Calculated properties

* CF2Br + F channel of gas-phase CF3Br dissociation: B2GP-PLYP-D3(BJ)//ωB97X-D3(BJ) (remark: not checked against measurements) bond dissociation energy at 0 K 5.08 eV
* gas-phase dissociation TaF4(SMe) → TaF4 + SMe: B2GP-PLYP-D3(BJ)//ωB97X-D3(BJ) (remark: not checked against measurements) bond dissociation energy at 0 K 3.36 eV